First-principles data

[hybrid DFT (HSE06)] HfZrO4 (Pc), Mg on Hf's site next to interstitial H, net spin 1 μB at charge 0 and 0 μB at charge -1, in a metastable form at charge -1 (remark: one charge is never the lowest (negative U); the host also self-traps holes; from an extrapolated curve; such barriers missed their lab check, and real ones can be far lower): classical capture barrier from the configuration-coordinate curves (hole capture at charge -1) = 0.02 eV, Marcus capture barrier (hole capture at charge -1) = 0.02 eV